Calculated properties

Gd3GaBr3 [Pm-3m]
functional: r²SCAN
formation energy: -1.4 eV per atom